Simulation summary

Q: What does r²SCAN+rVV10 give for CsErS₂ (space group R-3m, rhombohedral)?
A: The averaged Cs self-IFC is 39 N/m, the averaged Er self-IFC is 135 N/m and the averaged S self-IFC is 98 N/m.